Calculated properties

gaseous AlMe2(NEt2), name: (diethylamido)dimethylaluminium; G0W0@ωB97X-D3(BJ)//ωB97X-D3(BJ) (remark: not checked against measurements); BE of occupied level 14 (levels counted from the highest, degeneracies grouped) 20.6 eV; BE of occupied level 15 (levels counted from the highest, degeneracies grouped) 21.8 eV; BE of occupied level 16 (levels counted from the highest, degeneracies grouped) 22.7 eV; BE of occupied level 17 (levels counted from the highest, degeneracies grouped) 24.1 eV; BE of occupied level 18 (levels counted from the highest, degeneracies grouped) 27.2 eV
O vacancy with added F near the interface of SiO₂ on Si₀.₇₅Ge₀.₂₅(001) strained to Si, 5.6 Å deep in a-SiO₂, measured from interface 1; TASK (remark: one site in one model; shallow levels aren't counted); charge state with minimum formation energy at the Si₀.₇₅Ge₀.₂₅ VBM 1 e; q(EF = E_CBM), Si₀.₇₅Ge₀.₂₅ -1 e